{"formula": "NaHf2ZrO6", "sg": "Cm", "xc": "GAM", "remark": "doubtful: it includes the strain energy of another functional's geometry", "formation energy referenced to the Cm phases of NaZr₃O₆ and NaHf₃O₆ [meV/atom]": -15.21}
{"formula": "BaCoSeSO₈", "sg": "Cm", "xc": "HSE06", "net magnetic moment μ [μB per atom]": 0.25}
{"formula": "LaAgF₄", "sg": "P4/mmm", "xc": "PBEsol", "lowest q = 0 optical phonon frequency ν_opt (minus sign if imaginary) [1/cm]": 72.98}
{"formula": "(101̄1) CaMg₆Zn₆ surface", "sg": "P6/mmm", "case": "film 8.4 angstroms in thickness", "xc": "HSE06", "work function [eV]": 3.83}
{"formula": "Ag2Cu3", "sg": "P4/mmm", "xc": "PET-OMAD-S (machine-learned potential)", "remark": "without LO-TO splitting", "top zone-centre optical mode [1/cm]": 240}
{"formula": "Zn6SeTe5", "sg": "Cm", "case": "Hg substituting for Zn (site 3 of 6), 1 in 18", "xc": "r²SCAN", "a [Å]": 15.91, "b lattice parameter [Å]": 4.282, "cell parameter along the c axis [Å]": 10.23, "avg. dopant–NN distance (4 neighbors) [Å]": 2.765, "lattice volume change on a per-atom basis [%]": 1.293}
{"formula": "YCuAl₂", "sg": "C2/m", "case": "La_Y defect (20-fold site), 1/9 substitution", "xc": "r²SCAN", "a [Å]": 9.463, "b lattice parameter [Å]": 5.464, "cell parameter along the c axis [Å]": 8.968, "avg. dopant–NN distance (20 neighbors) [Å]": 3.374, "lattice volume change on a per-atom basis [%]": 1.037}
{"formula": "(101̄1) BaGa₂Ge₂ surface", "sg": "P3̄m1", "case": "film 13.4 angstroms in thickness", "xc": "PBEsol", "surface energy per unit area [J/m²]": 0.42}